[PET-OMAD-S (machine-learned potential)] ordered ZnS0.875Se0.125 (P3m1), +2% uniaxial deformation along [0001]: energy relative to the unstrained cell = 2.810 meV/atom, uniaxial stress, positive in tension = 2.312 GPa
[DFT (r2SCAN)] YSc5N6 (Pmmm), (001)-plane biaxial strain: -0.8%: energy relative to the unstrained cell = 2.534 meV/atom, mean in-plane stress, positive in tension = -3.894 GPa
[DFT (PBE)] PbSnZr2O6 (P4/mmm): volume = 14.6 Å³ per atom
[HSE06@PBE] ordered Mg0.6Zn0.4S (Immm), -2% uniaxial deformation along [010]: calculated smallest direct gap = 2.239 eV